First-principles data

r²SCAN with a full core hole run on glassy Ga₂O₃, O atom (neighbours Ga at 1.79 Å (which has 4 O), Ga at 1.84 Å (4 O)), defect-free, quenched sample 6, 1 eV broadening, energy scale calibrated to ZnO's measured peak (remark: not checked against measurements; a learned potential made the glass) finished: height of the only peak in the O K-edge absorption cross-section = 1.00 Mb
LAK with a full core hole on r²SCAN geometries run on amorphous InGaZnO_x (In/Ga/Zn molar ratio 1/4/1), O atom (neighbours Ga at 1.87 Å (which has 5 O), Ga at 1.92 Å (5 O), In at 2.10 Å (5 O)), defect-free, quenched sample 8, 1 eV broadening, energy scale calibrated to ZnO's measured peak (remark: not checked against measurements; a learned potential made the glass) finished: maximum cross-section σ_max of the 1st of 2 O K-edge absorption peaks = 1.11 Mb, peak absorption cross section at the oxygen K edge (2nd peak out of 2) = 0.95 Mb
LAK with a full core hole on r²SCAN geometries run on Ga-Zn-O in the amorphous phase (Ga:Zn at. ratio 1:1), O atom (neighbours Ga at 1.90 Å (which has 4 O), Zn at 2.01 Å (4 O), Zn at 2.07 Å (4 O), Ga at 2.11 Å (5 O)), defect-free, quenched sample 2, 1 eV broadening, energy scale calibrated to ZnO's measured peak (remark: not checked against measurements; a learned potential made the glass) finished: maximum cross-section σ_max of the 1st of 2 O K-edge absorption peaks = 0.96 Mb, peak absorption cross section at the oxygen K edge (2nd peak out of 2) = 1.16 Mb
LAK with a full core hole on r²SCAN geometries run on a-InGaZnO₄ cooled at a rate of 3 × 10¹² K/s, O atom (neighbours Zn at 1.87 Å (which has 4 O), Ga at 1.93 Å (5 O), In at 2.09 Å (5 O)), defect-free, quenched sample 5, 1 eV broadening, energy scale calibrated to ZnO's measured peak (remark: not checked against measurements; a learned potential made the glass) finished: maximum cross-section σ_max of the 1st of 4 O K-edge absorption peaks = 0.92 Mb, peak absorption cross section at the oxygen K edge (2nd peak out of 4) = 0.70 Mb, oxygen K-edge X-ray absorption cross section at peak 3 of 4 = 0.45 Mb, O K-edge absorption cross section at the 4th of 4 peaks = 0.46 Mb
r²SCAN with half a core hole run on amorphous InGaZnO_x (In/Ga/Zn molar ratio 2/1/2), mean spectrum of 56 random O atoms, defect-free, 1 eV broadening, energy scale calibrated to ZnO's measured peak (remark: not checked against measurements; a learned potential made the glass) finished: height of the only peak in the O K-edge absorption cross-section = 0.92 Mb
r²SCAN with half a core hole run on amorphous In-Ga-Zn oxide (In:Ga:Zn = 2:3:1), O atom (neighbours Ga at 1.84 Å (which has 5 O), Ga at 1.86 Å (5 O), Zn at 1.94 Å (5 O)), defect-free, quenched sample 1, 1 eV broadening, energy scale calibrated to ZnO's measured peak (remark: not checked against measurements; a learned potential made the glass) finished: maximum cross-section σ_max of the 1st of 3 O K-edge absorption peaks = 1.27 Mb, peak absorption cross section at the oxygen K edge (2nd peak out of 3) = 0.87 Mb, oxygen K-edge X-ray absorption cross section at peak 3 of 3 = 0.60 Mb
r²SCAN with a full core hole run on amorphous In-Ga-Zn oxide (In:Ga:Zn = 1:3:6), O atom (neighbours Zn at 1.87 Å (which has 4 O), Zn at 1.97 Å (4 O), Zn at 2.03 Å (4 O), In at 2.23 Å (5 O); 3.72 Å from the defect) at an O vacancy (charge +2; the missing O was bonded to 1 In and 3 Zn; nearest metals Zn at 2.0 Å, Zn at 2.0 Å, In at 2.4 Å, Zn at 2.5 Å and Zn at 2.9 Å), 1 eV broadening, energy scale calibrated to ZnO's measured peak (remark: not checked against measurements; a learned potential made the glass) finished: maximum cross-section σ_max of the 1st of 4 O K-edge absorption peaks = 0.94 Mb, peak absorption cross section at the oxygen K edge (2nd peak out of 4) = 0.78 Mb, oxygen K-edge X-ray absorption cross section at peak 3 of 4 = 0.82 Mb, O K-edge absorption cross section at the 4th of 4 peaks = 0.46 Mb
LAK with a full core hole on r²SCAN geometries run on In-Ga-O in the amorphous phase (In:Ga at. ratio 1:1), O atom (of a hydroxyl; neighbours Ga at 1.98 Å (which has 5 O), In at 2.03 Å (4 O); H at 0.990 Å; 0.99 Å from the defect) at interstitial H (charge +1; as a hydroxyl; nearest metals In at 2.4 Å, Ga at 2.4 Å, Ga at 2.5 Å, In at 2.6 Å and In at 3.8 Å), 1 eV broadening, energy scale calibrated to ZnO's measured peak (remark: not checked against measurements; a learned potential made the glass) finished: maximum cross-section σ_max of the 1st of 3 O K-edge absorption peaks = 1.12 Mb, peak absorption cross section at the oxygen K edge (2nd peak out of 3) = 0.59 Mb, oxygen K-edge X-ray absorption cross section at peak 3 of 3 = 0.73 Mb
r²SCAN with half a core hole run on amorphous In-Ga oxide (In:Ga = 2:1), O atom (neighbours Ga at 1.85 Å (which has 4 O), Ga at 1.86 Å (4 O), In at 2.21 Å (4 O)), defect-free, quenched sample 1, 1 eV broadening, energy scale calibrated to ZnO's measured peak (remark: not checked against measurements; a learned potential made the glass) finished: maximum cross-section σ_max of the 1st of 3 O K-edge absorption peaks = 1.21 Mb, peak absorption cross section at the oxygen K edge (2nd peak out of 3) = 1.16 Mb, oxygen K-edge X-ray absorption cross section at peak 3 of 3 = 0.46 Mb
LAK with a full core hole on r²SCAN geometries run on In-Ga-O in the amorphous phase (In:Ga at. ratio 1:5), O atom (neighbours Ga at 1.89 Å (which has 4 O), Ga at 1.92 Å (4 O), In at 2.25 Å (5 O), In at 2.53 Å (5 O); 2.51 Å from the defect) at an O vacancy (charge +2; the missing O was bonded to 1 In and 3 Ga; nearest metals In at 2.0 Å, Ga at 2.2 Å, Ga at 2.4 Å, Ga at 2.8 Å and Ga at 3.3 Å), 1 eV broadening, energy scale calibrated to ZnO's measured peak (remark: not checked against measurements; a learned potential made the glass; includes a lasting rearrangement of the glass) finished: maximum cross-section σ_max of the 1st of 3 O K-edge absorption peaks = 1.25 Mb, peak absorption cross section at the oxygen K edge (2nd peak out of 3) = 0.76 Mb, oxygen K-edge X-ray absorption cross section at peak 3 of 3 = 0.65 Mb
r²SCAN with a full core hole run on In-Zn-O in the amorphous phase (In:Zn at. ratio 2:1), O atom (neighbours Zn at 1.97 Å (which has 4 O), Zn at 2.00 Å (4 O), In at 2.16 Å (6 O), In at 2.41 Å (5 O)), defect-free, quenched sample 5, 1 eV broadening, energy scale calibrated to ZnO's measured peak (remark: not checked against measurements; a learned potential made the glass) finished: maximum cross-section σ_max of the 1st of 3 O K-edge absorption peaks = 0.84 Mb, peak absorption cross section at the oxygen K edge (2nd peak out of 3) = 1.00 Mb, oxygen K-edge X-ray absorption cross section at peak 3 of 3 = 0.35 Mb
LAK with a full core hole on r²SCAN geometries run on In-Zn-O in the amorphous phase (In:Zn at. ratio 5:1), mean spectrum of 8 random O atoms, defect-free, quenched sample 1, 1 eV broadening, energy scale calibrated to ZnO's measured peak (remark: not checked against measurements; a learned potential made the glass) finished: maximum cross-section σ_max of the 1st of 2 O K-edge absorption peaks = 0.99 Mb, peak absorption cross section at the oxygen K edge (2nd peak out of 2) = 0.70 Mb
LAK with a full core hole on r²SCAN geometries run on amorphous InGaZnO_x (In/Ga/Zn molar ratio 5/1/3), O atom (of a hydroxyl; neighbours In at 2.12 Å (which has 5 O), In at 2.25 Å (6 O), In at 2.44 Å (6 O); H at 1.042 Å; 1.04 Å from the defect) at interstitial H (charge +1; as a hydroxyl; nearest metals In at 2.6 Å, In at 2.6 Å, In at 2.7 Å, In at 2.7 Å and In at 2.8 Å), 1 eV broadening, energy scale calibrated to ZnO's measured peak (remark: not checked against measurements; a learned potential made the glass) finished: maximum cross-section σ_max of the 1st of 4 O K-edge absorption peaks = 0.77 Mb, peak absorption cross section at the oxygen K edge (2nd peak out of 4) = 0.78 Mb, oxygen K-edge X-ray absorption cross section at peak 3 of 4 = 1.29 Mb, O K-edge absorption cross section at the 4th of 4 peaks = 0.41 Mb
r²SCAN with half a core hole run on amorphous InGaZnO_x (In/Ga/Zn molar ratio 1/2/1), O atom (neighbours Ga at 1.88 Å (which has 4 O), Zn at 2.00 Å (4 O), Zn at 2.06 Å (4 O), In at 2.37 Å (7 O)), defect-free, quenched sample 5, 1 eV broadening, energy scale calibrated to ZnO's measured peak (remark: not checked against measurements; a learned potential made the glass) finished: maximum cross-section σ_max of the 1st of 2 O K-edge absorption peaks = 1.56 Mb, peak absorption cross section at the oxygen K edge (2nd peak out of 2) = 0.48 Mb
r²SCAN with half a core hole run on amorphous In2O3, O atom (neighbours In at 2.08 Å (which has 5 O), In at 2.12 Å (3 O), In at 2.15 Å (6 O); 2.79 Å from the defect) at an O vacancy (charge 0; the missing O was bonded to 3 In; nearest metals In at 1.8 Å, In at 2.0 Å, In at 2.6 Å, In at 3.5 Å and In at 3.8 Å), 1 eV broadening, energy scale calibrated to ZnO's measured peak (remark: not checked against measurements; a learned potential made the glass; the structure isn't a minimum in HSE06) finished: maximum cross-section σ_max of the 1st of 2 O K-edge absorption peaks = 0.95 Mb, peak absorption cross section at the oxygen K edge (2nd peak out of 2) = 0.83 Mb
r²SCAN with a full core hole run on amorphous InGaZnO_x (In/Ga/Zn molar ratio 5/1/6), O atom (neighbours Ga at 2.00 Å (which has 5 O), Zn at 2.01 Å (4 O), In at 2.06 Å (4 O), Zn at 2.06 Å (4 O); 1.72 Å from the defect) at an O vacancy (charge +2; the missing O was bonded to 2 In and 2 Zn; nearest metals Zn at 2.2 Å, In at 2.2 Å, Zn at 2.6 Å, In at 2.6 Å and Ga at 3.3 Å), 1 eV broadening, energy scale calibrated to ZnO's measured peak (remark: not checked against measurements; a learned potential made the glass) finished: maximum cross-section σ_max of the 1st of 2 O K-edge absorption peaks = 1.33 Mb, peak absorption cross section at the oxygen K edge (2nd peak out of 2) = 0.40 Mb